Q: What does r2SCAN+rVV10 give for Tl3Mg2SnCl9 in P-3m1?
A: The Cl 3p electron count per atom (filled states) is 5.6 and the Cl 3p-band center vs. VBM (occupied states) is -2.63 eV.

Task: estimate the r2SCAN result for ScZr3Ir4 intermetallic in Pmmm.
Answer: Sc 3d electron count per atom (filled states) 1.8, band center ε_3d − EF of occupied Sc states -3.05 eV, Zr 4d electron count per atom (filled states) 3.0, band center ε_4d − EF of occupied Zr states -3.50 eV, Ir 5d electron count per atom (filled states) 8.0 and band center ε_5d − EF of occupied Ir states -3.49 eV

Q: What does r2SCAN+rVV10 give for In5Ga2Bi5 intermetallic in C2/m?
A: The Bi 6s electron count per atom (filled states) is 1.8, the band center ε_6s − EF of occupied Bi states is -10.69 eV, the Bi 6p electron count per atom (filled states) is 3.0 and the band center ε_6p − EF of occupied Bi states is -2.77 eV.

Q: What does r2SCAN give for copper zinc gallium selenide (CuZnGaSe3) in Cm?
A: The Cu 3d electron count per atom (filled states) is 9.8, the Cu 3d-band center vs. VBM (occupied states) is -1.84 eV, the Zn 3d electron count per atom (filled states) is 10, the Zn 3d-band center vs. VBM (occupied states) is -7.54 eV, the Ga 4s electron count per atom (filled states) is 1.1 and the Ga 4s-band center vs. VBM (occupied states) is -8.18 eV.

Q: What does r2SCAN give for LiNbO3 in C2/c?
A: The Nb 4d electron count per atom (filled states) is 2.5, the Nb 4d-band center vs. VBM (occupied states) is -3.40 eV, the O 2p electron count per atom (filled states) is 4.9 and the O 2p-band center vs. VBM (occupied states) is -1.91 eV.

Q: What does r2SCAN give for YbPdGa2 intermetallic in Cmcm?
A: The Ga 4s electron count per atom (filled states) is 1.0, the band center ε_4s − EF of occupied Ga states is -6.62 eV, the Ga 4p electron count per atom (filled states) is 2.1 and the band center ε_4p − EF of occupied Ga states is -2.89 eV.

Q: What does r2SCAN give for Sc6CoAl3 intermetallic in P21/m?
A: The Sc 3d electron count per atom (filled states) is 1.9, the band center ε_3d − EF of occupied Sc states is -1.42 eV, the Co 3d electron count per atom (filled states) is 7.8, the band center ε_3d − EF of occupied Co states is -2.09 eV, the Al 3p electron count per atom (filled states) is 2.6 and the band center ε_3p − EF of occupied Al states is -2.24 eV.

Task: estimate the r2SCAN result for V5As3 in I4/mcm.
Answer: V 3d electron count per atom (filled states) 4.1, band center ε_3d − EF of occupied V states -2.03 eV, As 4s electron count per atom (filled states) 1.5, band center ε_4s − EF of occupied As states -12.71 eV, As 4p electron count per atom (filled states) 3.8 and band center ε_4p − EF of occupied As states -5.06 eV

Q: What does r2SCAN give for lanthanum cobalt antimonide (La5Co2Sb) in I4/mcm?
A: The La 5d electron count per atom (filled states) is 2.3, the band center ε_5d − EF of occupied La states is -1.72 eV, the La 4f electron count per atom (filled states) is 0.2, the band center ε_4f − EF of occupied La states is -1.19 eV, the Co 3d electron count per atom (filled states) is 7.8 and the band center ε_3d − EF of occupied Co states is -1.78 eV.

Q: What does r2SCAN+rVV10 give for C4H8CaO10P2 in P2/c?
A: The O 2p electron count per atom (filled states) is 4.9 and the O 2p-band center vs. VBM (occupied states) is -2.86 eV.

Task: estimate the r2SCAN result for ScZr4 intermetallic in I4/m.
Answer: Sc 3d electron count per atom (filled states) 1.7, band center ε_3d − EF of occupied Sc states -1.21 eV, Zr 4d electron count per atom (filled states) 3.2 and band center ε_4d − EF of occupied Zr states -1.30 eV

Q: What does r2SCAN+U give for chromium niobium molybdenum oxide (CrNbMoO6) in C2/c?
A: The O 2p electron count per atom (filled states) is 4.9 and the O 2p-band center vs. VBM (occupied states) is -4.14 eV.

Task: estimate the r2SCAN+U result for NH4Fe(HAsO4)2 in P-1.
Answer: N 2p electron count per atom (filled states) 4.4, N 2p-band center vs. VBM (occupied states) -6.69 eV, H 1s electron count per atom (filled states) 0.4, H 1s-band center vs. VBM (occupied states) -7.54 eV, Fe 3d electron count per atom (filled states) 5.6 and Fe 3d-band center vs. VBM (occupied states) -5.93 eV

Q: What does r2SCAN+rVV10 give for Fr1 H1 P1 in P1?
A: The P 3p electron count per atom (filled states) is 4.0, the P 3p-band center vs. VBM (occupied states) is -2.01 eV, the H 1s electron count per atom (filled states) is 1.1 and the H 1s-band center vs. VBM (occupied states) is -6.36 eV.

Task: estimate the r2SCAN result for lanthanum platinum germanide (LaPt4Ge12) in Im-3.
Answer: La 5d electron count per atom (filled states) 2.1, band center ε_5d − EF of occupied La states -2.87 eV, La 4f electron count per atom (filled states) 0.2, band center ε_4f − EF of occupied La states -1.37 eV, Pt 5d electron count per atom (filled states) 8.9 and band center ε_5d − EF of occupied Pt states -3.86 eV

Task: estimate the r2SCAN result for LaAu3Al7 intermetallic in R-3c.
Answer: Al 3p electron count per atom (filled states) 2.2 and band center ε_3p − EF of occupied Al states -3.68 eV

Task: estimate the r2SCAN result for Cr2CoRh9 intermetallic in P4/mmm.
Answer: Cr 3d electron count per atom (filled states) 4.8, band center ε_3d − EF of occupied Cr states -2.33 eV, Co 3d electron count per atom (filled states) 7.6, band center ε_3d − EF of occupied Co states -2.93 eV, Rh 4d electron count per atom (filled states) 8.2 and band center ε_4d − EF of occupied Rh states -3.07 eV

Q: What does r2SCAN give for TiNbGaAl intermetallic in Pmmm?
A: The Ti 3d electron count per atom (filled states) is 2.9, the band center ε_3d − EF of occupied Ti states is -1.65 eV, the Nb 4d electron count per atom (filled states) is 4.5, the band center ε_4d − EF of occupied Nb states is -2.17 eV, the Ga 4s electron count per atom (filled states) is 1.0 and the band center ε_4s − EF of occupied Ga states is -7.31 eV.

Task: estimate the r2SCAN result for ZrRuRhPt intermetallic in Pmmm.
Answer: Zr 4d electron count per atom (filled states) 3.0, band center ε_4d − EF of occupied Zr states -2.93 eV, Ru 4d electron count per atom (filled states) 7.3, band center ε_4d − EF of occupied Ru states -2.15 eV, Rh 4d electron count per atom (filled states) 8.2 and band center ε_4d − EF of occupied Rh states -2.68 eV

Task: estimate the r2SCAN result for Ba4Sr3Ca4 intermetallic in C2/m.
Answer: Ba 5p electron count per atom (filled states) 6.0 and band center ε_5p − EF of occupied Ba states -14.54 eV

Q: What does r2SCAN+rVV10 give for C7H12AgBrN2O7S in P-1?
A: The Ag 4d electron count per atom (filled states) is 9.8, the Ag 4d-band center vs. VBM (occupied states) is -1.78 eV, the C 2p electron count per atom (filled states) is 2.5, the C 2p-band center vs. VBM (occupied states) is -5.50 eV, the O 2p electron count per atom (filled states) is 4.8 and the O 2p-band center vs. VBM (occupied states) is -4.26 eV.

Q: What does r2SCAN give for C3 N1 O2 Zr6 in C2/m?
A: The N 2p electron count per atom (filled states) is 4.2 and the band center ε_2p − EF of occupied N states is -4.94 eV.

Q: What does r2SCAN give for MgNi4Au intermetallic in F-43m?
A: The Ni 3d electron count per atom (filled states) is 8.9, the band center ε_3d − EF of occupied Ni states is -1.78 eV, the Au 5d electron count per atom (filled states) is 9.7 and the band center ε_5d − EF of occupied Au states is -4.89 eV.

Task: estimate the r2SCAN result for Cs2 O6 P2 Sr1 in R-3m.
Answer: Cs 5p electron count per atom (filled states) 5.9, Cs 5p-band center vs. VBM (occupied states) -6.83 eV, P 3p electron count per atom (filled states) 1.5, P 3p-band center vs. VBM (occupied states) -5.10 eV, O 2p electron count per atom (filled states) 5.1 and O 2p-band center vs. VBM (occupied states) -2.69 eV